| compound | symmetry | system | method | remark | result |
|---|---|---|---|---|---|
| YSc2Pd4Zn | R-3m | In substituting for Zn, 1 in 4 | GAM | - | density of states within about 0.4 eV of the Fermi level 0.724 states/eV per atom |
| Ti₄NbGe₃ | I4/mcm, #140 | - | HSE12s | - | density of states within about 0.4 eV of the Fermi level 0.558 states/eV per atom |
| TaW₂MoP₄ | P3m1, #156 | boron on the phosphorus site (B(P)) (next to 3 Mo and 3 W), 1 in every 16 substituted | MS-B86bl | - | density of states within about 0.4 eV of the Fermi level 0.393 states/eV per atom |
| Y₂Al₃Si₂ | C2/m, #12 | - | mBEEF | - | density of states within about 0.4 eV of the Fermi level 0.268 states/eV per atom |
| ZrIr₂In | P4/mmm, #123 | neutral zirconium monovacancy (V(Zr)), calculated in a cell of 32 atoms | rev-vdW-DF2 | - | density of states within about 0.4 eV of the Fermi level 0.357 states/eV per atom |
| Ti₂Ni₃CuAl₂ | P3m1, #156 | - | GAM | - | density of states within about 0.4 eV of the Fermi level 0.716 states/eV per atom |
| Sc₆GeSe₂S₃ | C2/m, #12 | zirconium on the scandium site (Zr(Sc)) (site 2 of 2), 1 in every 18 substituted | r²SCAN | - | density of states within about 0.4 eV of the Fermi level 0.437 states/eV per atom |
| YIn₃Te₄ | R3̄m, #166 | neutral native indium interstitial (Inᵢ), calculated in a cell of 32 atoms | MGGAC | - | density of states within about 0.4 eV of the Fermi level 0.285 states/eV per atom |
| TiPt₂Se₃Te₃ | P3m1, #156 | antimony on the tellurium site (Sb(Te)) (site 1 of 3), 1 in every 12 substituted | r2SCAN+D3(BJ) | doubtful | density of states within about 0.4 eV of the Fermi level 0.359 states/eV per atom |
| Ti₃InN | Cmmm, #65 | arsenic on the nitrogen site (As(N)), 1 in every 6 substituted | HSE06 | - | density of states within about 0.4 eV of the Fermi level 0.477 states/eV per atom |
| La3NiCu3 | P-1 | Fe substituting for Cu (next to 2 Cu), 1 in 12 | r²SCAN | - | density of states within about 0.4 eV of the Fermi level 0.728 states/eV per atom |
| W₂MnB₂ | P4/mbm, #127 | - | HSEsol | not the ground state | density of states within about 0.4 eV of the Fermi level 0.236 states/eV per atom; spin polarisation near the Fermi level 17.24 %; largest spin moment on one atom 3.189 μB |